According to r2SCAN, Pb replacing Zr (Pb_Zr) in m-zirconium oxide (charge 0, atom: Zr with 7 O at 2.05 to 2.28 Å, 3.5 Å from the defect) has a Bader charge of Zr (ground state) of 2.66 e and a change in the Bader charge of Zr (from the perfect crystal) of 0.00 e.
At the HSE06 level, interstitial Li (Li_i) in periclase (magnesium monoxide) (remark: a lower state may be missing; this method missed its lab check) shows a highest stable charge of 1 e and a lowest stable charge of 0.00 e.
According to r²SCAN+rVV10, XeF2 on the fluorinated β-Ga2O3(010) surface carrying 2.9 terminal and 8.7 bridging F atoms per nm² (molecular adsorbate, areal density 0.73 nm⁻²) (remark: not checked against measurements; the surface is metastable, as it has a lower form) has an adsorption energy (negative if bound) of -1.27 eV.
According to HSE06, monoclinic Hf0.5Zr0.5O2 (P21/c) alloyed with Ca and W at 6.25% and 6.25% of the metal sites, respectively (cell and ions relaxed to zero stress, single Hf14Zr14Ca2W2O64 SQS cell) (remark: not checked against measurements) has a shortest edge of the pseudocubic cell of 5.147 Å, a middle edge of the pseudocubic cell of 5.187 Å and a longest edge of the pseudocubic cell of 5.320 Å.
At the LDA level, BaTiO3 with the perovskite structure ((110)-oriented film under +2% biaxial strain, monoclinic Cm phase, pseudocubic axes with a ≤ b) (remark: not checked against measurements) shows a mean polar displacement of Ti along a of 0.094 Å, a mean polar displacement of Ti along b of 0.094 Å and a mean polar displacement of Ti along c of 0.136 Å.
According to LAK on r²SCAN geometries, an O atom (bonded to 3 In and 1 Ga; 3.46 Å from the defect) at an O vacancy holding two H (charge 0; as two H on metals; the missing O was bonded to 2 In and 2 Ga; nearest metals Ga at 2.1 Å, In at 2.1 Å, Ga at 2.2 Å, In at 2.5 Å and Ga at 3.3 Å) in amorphous In-Ga mixed oxide with a molar In-to-Ga ratio of 3:1 (remark: such values missed their lab check; a learned potential made the glass) has a quadrupole coupling C_Q of ¹⁷O of 1.07 MHz.
According to HSE06, Pt on Hf's site in HfZrO4 [Pc] (net spin 1 μB at charge -1 and 0 μB at charge -2, in a metastable form at charge -1) (remark: the host also self-traps holes; such values missed their lab check) has an emission width at 0 K (hole capture at charge -2) of 0.47 eV.
At the PBEsol level, the bcc Mo(110) / 3 atomic planes of Ta-terminated rock-salt TaN(111) / fcc Cu(111) junction (listed from the bottom up, matched at 10:9:12 surface cells, strained by up to 3.8%, each crystal's close-packed rows turned from the last one's by 0° then 29°) (remark: the same calculation in r2SCAN missed its lab check; an idealized interface) shows a work of adhesion (between the lower Mo and the TaN) of 6.15 J/m² and a work of adhesion (between the TaN and the upper Cu) of 4.16 J/m².
At the RPBE//rev-vdW-DF2 level, bond cleavage in Mo(NH)F4* yielding Mo(NH)F3* and F* on the Mo/N-terminated (001) facet of β-phase Mo2N (remark: this method puts whole depositions too far uphill) shows a reaction energy (each species adsorbed separately) of -0.35 eV.
At the scalar-relativistic LDA level, a free pair of neutral beryllium and phosphorus atoms (most stable electronic state found, E = 0 for the dissociated atoms) (remark: not checked against measurements) shows an interaction energy (0.3 Å apart) of 694.2 eV, an interaction energy (0.35 Å apart) of 494.4 eV, an interaction energy (0.4 Å apart) of 356.8 eV, an interaction energy (0.45 Å apart) of 261.0 eV, an interaction energy (0.5 Å apart) of 193.7 eV and an interaction energy (0.6 Å apart) of 111.9 eV.
At the transition-state theory on HSE06-D3(BJ)//r²SCAN+rVV10 level, diethyl disulfide adsorbed on amorphous Si3N4 with 4.3 NH2 and 4.3 NH per nm² (1.16 nm² cell) (remark: not checked against measurements; one patch of a glass that a learned potential made; the slab has a lower form) shows a Arrhenius activation energy of molecular desorption (250 °C) of 0.78 eV, a log10 of the rate constant of molecular desorption in s⁻¹ (150 °C) of 7.7, a log10 of the rate constant of molecular desorption in s⁻¹ (250 °C) of 9.5, a log10 of the rate constant of molecular desorption in s⁻¹ (350 °C) of 10.7 and a log10 of the rate constant of molecular desorption in s⁻¹ (450 °C) of 11.5.
According to ωB97X-D3(BJ), gaseous pyrrole⁺ (doublet, cation of: pyrrole) has a C-H bond length of 1.082 Å, a shortest C-C bond length of 1.367 Å, a longest C-C bond length of 1.430 Å, a N-C bond length of 1.356 Å and a N-H bond length of 1.011 Å.